Calculated properties

formula & system & theory & O–W–O angle [degrees] \\
\hline
gaseous WO2(NEt2)2⁻ & doublet, anion of: bis(diethylamido)dioxotungsten & ωB97X-D3(BJ) & 117 \\